Calculated properties

At the r2SCAN+rVV10//rev-vdW-DF2 level, the reaction Ru(CH2CHCH2)2(cod)* → Ru(CH2CHCH2)(CH2CHCH)(cod)* + H* on Ru(0001) (cod: 1,5-cyclooctadiene) (remark: the same calculation in rev-vdW-DF2 missed its lab check; it probably has a faster way to split) shows a forward activation barrier from the adsorbed reactant of 0.23 eV and a transition-state energy relative to the gas-phase reactant of -1.66 eV.
According to r2SCAN+rVV10//rev-vdW-DF2, the H-transfer step from adsorbed NH2 to the Mo(321) surface, NH2* → NH* + H* (remark: the same calculation in rev-vdW-DF2 missed its lab check) has a forward activation barrier from the adsorbed reactant of 1.09 eV.
At the r2SCAN+rVV10//rev-vdW-DF2 level, the H-transfer step from adsorbed Rh(CH2CHCHCH2) to the Rh(211) surface, Rh(CH2CHCHCH2)* → Rh(CH2CHCCH2)* + H* (remark: the same calculation in rev-vdW-DF2 missed its lab check; the slab's lower magnetic state isn't used) shows a forward activation barrier from the adsorbed reactant of 0.77 eV.
At the RPBE//rev-vdW-DF2 level, the reaction Ir(EtCp)(cod)* → Ir(cyclo[C(CHCH3)CHCHCHCH])(cod)* + H* on Ir(111) precovered with 0.6 (EtCp) per nm² (1.61 nm² cell, cod: 1,5-cyclooctadiene) (remark: the reactant is unbound in this method, so this means little) shows a forward activation barrier from the adsorbed reactant of 0.97 eV.
According to r2SCAN+rVV10//rev-vdW-DF2, loss of one F atom from adsorbed TaF2 to the surface, forming TaF* and F*, on Al-terminated Al3Ta(110) (remark: the same calculation in rev-vdW-DF2 missed its lab check; DFT didn't follow the whole path) has a forward activation barrier from the adsorbed reactant of 0.79 eV.